Calculated properties

With HISS, we obtain for KNCO(11-20) surface (space group R3m) (12.5 Å film) a theoretical bandgap energy of 6.2 eV.

With r²SCAN, we obtain for a lead dopant on a gallium site (Pb_Ga) in UGa3 (space group Pm-3m) (1 in 24) (remark: doubtful: it includes the strain energy of another functional's geometry) a substitution energy E_sub of 0.7 eV.

With PET-MAD-S 1.6+D3(BJ) (machine-learned potential), we obtain for Cs2PbF6(11-20) surface (space group P-3m1) (9.6 Å film) a surface formation energy of 0.4 J m⁻².

With HSE06, we obtain for Pt2Ni3Al5(110) surface (space group P4/mmm) (6.3 Å film) an average DOS within approximately ±0.2 eV of the Fermi level of 0.320 states/eV per atom.